Computed values

At the r2SCAN+rVV10 level, the reaction W-O + H2O → W-OH + H-O of one molecule with one W-O bond in amorphous WO3 (at one 2.06 Å bond picked for a low transition state, with the attacked W bonded to 6 O, and the leaving O to 2 W at an angle of 105° to the bond, in the product) (remark: a learned potential made the glass; other bonds change too; its cells are open ones, with large voids; the molecule falls apart with no barrier) shows a Bader charge on the attacked W atom of 3.00 e, a q_Bader(leaving O) of -1.09 e, an AIM charge on the oxygen atom from the reactant molecule of -1.20 e and a Bader charge on the transferred H atom of 0.69 e.